Calculated properties

## fluorite-type AuIn₂, (331) face
r2SCAN+rVV10 results
surface energy per unit area: 0.88 J/m^2

## type-A epitaxial NiSi₂ on 3 × 10²⁰ cm⁻³ doped Si
PBEsol results
work of separation per unit area: 2.60 J/m^2
depth of the Fermi level EF inside the slab's energy bands: 0.00 eV

## lithium aluminum selenide (Li₃AlSe₃) (P1)
r2SCAN+rVV10 results
D_calc: 3.26 g cm⁻³
energy relative to the most stable decomposition products: 31 meV atom⁻¹
cohesive energy of the solid: 3.68 eV per atom

## TiC/1.8 nm HfO₂/0.7 nm SiO₂ gate stack (oxygen plane: 3 N, contact plane: 4 Al, 2nd plane: 2 B)
PBEsol interface line-up with HSE06 oxide band edges results
effective WF: 4.41 eV

## GeO2, doped with 10^15.5 cm⁻³ Al, grown at 700 °C with anion share 1 and 10^−4 bar of hydrogen
VASP (PBEsol) results
remark: hydrogen from H2 or its compound with the anion, whichever gives it the lower chemical potential
position of the Fermi level at 300 K: 0.246 eV
supersaturation Δμ: -1.62 eV

## BaY2NiO5 (P4/mbm), (111) surface, no spin
r²SCAN results
remark: may be polar
surface energy per unit area: 1.57 J/m^2

## O11 Se2 V2 (C2/c)
r²SCAN results
formation energy per atom: -1.43 eV per atom

## Au1 Na5 O2 Se1 (P4/mmm), (100) face
r2SCAN+rVV10 results
electron affinity χ at the slab's level of theory: 2.15 eV
E_vac − E_VBM (slab's XC functional): 4.13 eV

## Na2SnCl6 (P-31m)
r2SCAN+rVV10 results
computed bandgap energy: 3.46 eV

## intermetallic LaAu (Pm-3m), (111) face
PBE results
electron work function: 2.83 eV

## RbPbI3 (Pnma)
HSE06 results
computed bandgap energy: 3.12 eV

## calcium copper arsenide (CaCuAs) (P-6m2)
r²SCAN results
magnetic moment: 0.00 μB per atom

## HF/trifluoroacetic acid at 210 °C and 7000 Pa
PySCF (B3LYP, small basis) results
remark: the pressure is the additive's, beside 1,000 Pa of HF
transition-state energy with the helper on nitride: -0.44 eV
additive-assisted fraction of nitride ER: 0.97
log₁₀(nitride etch rate, nm/min): -1.09
log₁₀(selectivity for nitride): 3.66

## BiBO3 (R-3c)
HSE06 results
computed bandgap energy: 3.71 eV

## thorium copper silicide (ThCu₂Si₂) (I4/mmm), (112) face
r²SCAN results
surface energy per unit area: 1.50 J/m^2

## AgCd (Pm-3m), (110) surface
r²SCAN results
electron work function: 4.40 eV

## sample of MoS₂ with 10^20.7 Ta and 10^17.8 F dopant atoms per cubic centimeter that was grown at 600 °C (anion share 1, hydrogen pressure 10^−4 bar) before annealing at 600 °C
VASP (PBEsol with hybrid band edges) results
remark: hydrogen from H2 or its compound with the anion, whichever gives it the lower chemical potential; in holes, at the solubility limit
log10 of the doping limit in cm⁻³: 14.18

## As1 Te2 Zr2 (R-3m)
r2SCAN+rVV10 results
mean atomic volume: 26.2 Å^3/atom

## Zn₂SiO₄ (zinc silicate) (Fddd)
r²SCAN results
mean surface energy of the equilibrium morphology: 0.82 J/m^2
fractional area of the dominant set of symmetry-equivalent faces on the Wulff polyhedron: 48 %
flatness of the equilibrium crystal habit: 1.22
degree of elongation of the equilibrium particle shape: 1.03
5 nm particle formation energy: -2.108 eV per atom

## CaNiSi2 (Cmcm), (130) surface, no spin
r²SCAN results
surface energy per unit area: 1.26 J/m^2

## rubidium hafnium iodide (Rb₂HfI₆) (Fm-3m)
HSE06 results
computed bandgap energy: 2.96 eV

## Al2 S1 Se1 (R3m)
optB88-vdW results
interlayer sliding barrier: 1.09 meV/Å^2
sliding barrier ΔE_slide (larger value if there are two inequivalent gaps): 1.09 meV/Å^2

## lanthanum gold silicide (LaAuSi) (I4₁md)
r²SCAN results
formation energy per atom: -0.92 eV per atom

## MgZn2-type KAg₂, (0001) face
r²SCAN results
electron work function: 2.28 eV

## Zn₃(PO₄)₂ (zinc phosphate) (P2₁/c)
r²SCAN results
formation energy per atom: -2.12 eV per atom
experiment: Zn3(PO4)2 (phase not stated): formation enthalpy -2899.5 kJ/mol (298 K)

## rubidium potassium iodide (RbKI₂) (Fm-3m)
r²SCAN results
high-frequency dielectric constant ε∞ (r2SCAN): 3.11

## potassium rhodium sulfide (KRhS₂) (R-3m)
r2SCAN+rVV10 results
mean atomic volume: 19.6 Å^3/atom

## Sr3Al2Sn2 (Immm)
PBE results
formation energy per atom: -0.52 eV per atom

## Tl-doped SnS (10^19 cm⁻³) grown at 500 °C with an anion share of 1
Our DFT code (r2SCAN) results
log₁₀ of the free-hole density nh in cm⁻³: 20.05
thermal ionisation energy of the acceptor: 0.00336 eV
log10(compensating charge concentration [cm^-3]): 14.06
base-10 logarithm of the equilibrium solubility in cm⁻³: 20.36
supersaturation Δμ: -0.296 eV

## CsNa5O3 (Cmc21)
r²SCAN results
magnetic moment: 0.00 μB per atom

## silver cadmium indium sulfide (AgCdInS₃) (R3m)
DD-RSH-CAM with spin-orbit coupling results
computed bandgap energy: 1.51 eV

## sodium tantalum oxide (NaTaO₂) (P6₃/mmc)
HSE06 results
computed smallest valence-to-conduction band separation at the same k-point: 2.46 eV